With optB88-vdW, we obtain for ZnScAsSe in R3m a formation enthalpy of -0.81 eV per atom.

With PBEsol, we obtain for Mo2CGe in R3m a formation enthalpy of -0.12 eV per atom.

Calculations on YMn2Si2 in I4/mmm with r2SCAN (remark: doubtful) yield a formation enthalpy of -0.64 eV per atom.

Calculations on double perovskite Ba2MgMoO6 with PBEsol yield a formation enthalpy of -2.79 eV per atom.

Measurements on Pt2Si (I4/mmm) find a formation enthalpy of -213.4 kJ/mol. With PBEsol, we obtain for Pt2Si in P-62m a formation enthalpy of -0.67 eV per atom.

With r2SCAN, we obtain for V8Pt in I4/mmm a formation enthalpy of -0.23 eV per atom.

Calculations on ZrRuCoAl in F-43m with rev-vdW-DF2 yield a formation enthalpy of -0.63 eV per atom.

Calculations on Sr3TiSn2O9 in P-3m1 with r2SCAN yield a formation enthalpy of -2.79 eV per atom.

With LDA, we obtain for Ga4SiGeTe2 in I-4 a formation enthalpy of -0.13 eV per atom.

Calculations on CsNaCdSe2 in I-4m2 with r2SCAN+D3(BJ) yield a formation enthalpy of -1.17 eV per atom.

Calculations on Al7P2As2Sb3 in I-4m2 with AM05 (remark: doubtful: it includes the strain energy of another functional's geometry) yield a formation enthalpy of -0.25 eV per atom.

Calculations on CdSnSeO6 in P312 with r2SCAN yield a formation enthalpy of -1.15 eV per atom.

With HSE06, we obtain for ordered AlP0.6As0.4 in Cm a formation enthalpy of -0.69 eV per atom.

With RPA@r2SCAN, we obtain for KAlSbH in R3m a formation enthalpy of -0.46 eV per atom.

With WC, we obtain for Ca2CdSbBi in Cmc21 a formation enthalpy of -0.79 eV per atom.

With HSE06, we obtain for VCuAl2 in P4/mmm a formation enthalpy of -0.32 eV per atom.